| crystal | system | functional | remark | coating-induced work function change [eV] |
|---|---|---|---|---|
| unfunctionalized RuO2(110) | ordered monolayer of the phosphonic acid C18H39O3P (R-PO(OH)2 → RPO3H* + H*, R = octadecyl, H* on a surface anion), 5.1 molecules per nm², 2 per cell | r²SCAN+rVV10 on rev-vdW-DF2 geometries | this kind of calculation missed its lab check; r2SCAN+rVV10's magnetism here may be an artefact; such changes were mostly too negative; not every molecule is bonded to the surface; protons moved, so the layer isn't quite the equation's product; without spin, though the layer may be magnetic | -0.69 |